Simulation summary

According to r2SCAN, Er2InNi2 (No. 127) (remark: the crystal is unstable) has an energy released on O2 uptake of 12.16 eV per molecule.

At the r2SCAN level, Mn5Sb2O12 (R-3) shows a maximum on-site magnetic moment of 4.05 μB, a saturation magnetisation μ_0M_s of 0.00 T and a lowest energy among non-FM spin configurations, referenced to FM of -25.9 meV per magnetic atom.

According to r2SCAN, Ti8Mo3Rh5 (Pm-3m) has a volume per atom of 14.9 Å³/atom.

At the r2SCAN+rVV10 level, AlNaTe2 (No. 122) shows a crystallographic density Dx of 3.84 g/cm^3, an energy above the convex hull of competing phases of 8 meV/atom and an atomisation energy per atom of 3.27 eV per atom.